DFT results

[RPA@PBEsol] Fe2Zn2Ge (space group P-3m1) (remark: doubtful: it includes the strain energy of another functional's geometry): formation energy = 0.02 eV/atom
[SOGGA] ZrTa3C4 (space group Cmmm): density of states within about 0.2 eV of the Fermi level = 0.294 states/eV per atom
[TASK] zinc-blende SiGe, +2.4% uniaxial strain along [001]: calculated band gap = 0.96 eV; vs lab value: Si0.5Ge0.5 (alloy, amorphous): optical gap = 1.43 eV (film, hydrogenated a-Si,Ge:H, about 50 at.% Ge, magnetron sputtered, Tauc plot)
[MS2] Be5Pt (space group F-43m), -1.2% biaxial strain in the (001) plane: volume = 8.6 Å³/atom
[OFR2] TaIrTiAl (space group F-43m) (remark: not the ground state): net magnetic moment = 0.71 μB/atom
[r2SCAN+D3(BJ)] LiAlS2O8 (space group C2/m): volume = 10.3 Å³/atom
[hybrid DFT (HSE06)] ThCr2Si2-type SrRh2As2, +2.4% uniaxial strain along [001] (remark: without LO-TO splitting): highest zone-center phonon frequency = 260 cm-1
[DFT (PBEsol)] Ca2Au2CoNiP4 (space group C222) (remark: doubtful: the cell isn't fully relaxed): bulk modulus = 112 GPa
[optB88-vdW] BaSr3C8 (space group C2) (remark: doubtful: it includes the strain energy of another functional's geometry): energy of mixing from BaC2 and SrC2 in the C2/c structure = 4.961 meV/atom
[DFT-LDA] Mg2Y (space group P6/mmm): density of states within about 0.2 eV of the Fermi level = 0.751 states/eV per atom, mean Fermi velocity = 4.335 10⁵ m/s
[DFT (r2SCAN)] LaAuAl (space group Imm2), on the lattice of LaZnAl: electron-phonon coupling constant λ = 0.355, electrons' mean free path at 300 K = 5.564 nm
[DFT (PBEsol)] NaInSi (space group P4/nmm): density of states within about 0.2 eV of the Fermi level = 0.162 states/eV per atom
[hybrid DFT (HSE06)] Li2HgSiSe4 (space group I-4): density = 4.752 g/cm³, mean distance to the nearest neighbour = 2.400 Å, lattice constant a = 5.914 Å, lattice constant c = 11.16 Å, mean distance from the Hg site to its 4 nearest neighbours = 2.664 Å
[DFT (PBEsol)] Mg4Bi2AsPO12 (space group Amm2), at 6 GPa: volume = 12.0 Å³/atom
[DFT (r2SCAN)] Sc3YAl8 (space group P3m1): density = 3.280 g/cm³, mean distance to the nearest neighbour = 2.814 Å, lattice constant a = 5.377 Å, lattice constant c = 8.888 Å, mean distance from the Sc site to its 16 nearest neighbours = 3.192 Å
[hybrid DFT (HSE06)] Ba2P (space group Pnnm): bulk modulus = 24 GPa
[GFN1-xTB (tight binding)] Ga3AlPAs3 (space group Pmm2), +1.5% biaxial strain in the (001) plane, other dimensions held: energy relative to the unstrained cell = 4.012 meV/atom, mean in-plane stress, positive in tension = 1.840 GPa
[DFT (r2SCAN)] YIn (space group Pm-3m), on the lattice of YAg: phonon-limited resistivity at 300 K = 27.7 μΩ cm
[hybrid DFT (HSE06)] Ga5PSb4 (space group Imm2): calculated band gap = 0.74 eV
[MACE-MPA-0 (machine-learned potential)] Ag3CuCl4 (space group I-42m), +3.6% biaxial strain in the (100) plane, other dimensions held: energy relative to the unstrained cell = 13.77 meV/atom, mean in-plane stress, positive in tension = 2.199 GPa
[r2SCAN+D3(BJ)-ATM] La3NOSe2 (space group C2/m) (remark: doubtful: it includes the strain energy of another functional's geometry): formation energy = -2.61 eV/atom
[DFT (PBEsol)] BaSrIn (space group F-43m) (remark: without LO-TO splitting): highest zone-center phonon frequency = 94 cm-1
[r2SCAN+rVV10] CdTiBr6 (space group R-3): volume = 27.4 Å³/atom
[PET-OMat-S (machine-learned potential)] La2Ir2Ni (space group Immm), +1.5% biaxial strain in the (001) plane (remark: without LO-TO splitting): highest zone-center phonon frequency = 206 cm-1